Simulation summary

Q: What does RPBE//r2SCAN+rVV10 give for the ligand transfer F* + HCl → Cl* + HF, which hands Cl to a top Hf atom (originally bonded to 5 F and 3 O) on fluorinated monoclinic HfO2(-111), with 18.3 F per nm² (1.31 nm² cell) (remark: not checked against measurements; the ligand ends on another atom; the starting site has a lower form; the surface is metastable, as it has a lower form)?
A: The ΔE_rxn (separated reactants → separated products) is 0.64 eV.

Task: estimate the PBE0-D3(BJ)//ωB97X-D3(BJ) result for RuOCl₃ → RuCl₃ + O (gas phase) (remark: not checked against measurements).
Answer: D_0 4.00 eV

Task: estimate the r2SCAN+rVV10 result for the reaction Hf(NMe2)4 → C8H23HfN4* + H* (by C-H scission, on the surface's metal atoms; Hf(NMe2)4 = tetrakis(dimethylamido)hafnium) at a full inhibitor layer of 3-hexyne (bound by hexyne → C6H9* + ½ H2; 2.8 per nm²) on bare TiN(100) (1.78 nm² cell) (remark: not checked against measurements; from a constrained structure, not a true saddle).
Answer: transition-state energy relative to the separated reactants 0.97 eV and TS energy on the inhibited surface relative to that on the uninhibited surface, each at its best site 3.03 eV

Task: estimate the ωB97X-D3(BJ) result for the product complex of the gas-phase reaction SiCl3(CH2CH2CH3) + Si(CH3)(OSiH3)3 → SiCl2(CH3)(CH2CH2CH3) + SiCl(OSiH3)3 (singlet; second reactant: a molecular model of a methyl; surface modeled: a low-k organosilicate).
Answer: d(Si–Cl) for the bond broken by the reaction 4.17 Å, Si–Cl Mayer BO (bond cleaved in the reaction) 0.00, d(Si–C) for the bond broken by the reaction 4.42 Å, Si–C Mayer BO (bond cleaved in the reaction) 0.00, distance between the Si and C atoms that become bonded in the reaction 1.85 Å and Mayer bond index of the Si-C bond that the reaction creates 1.19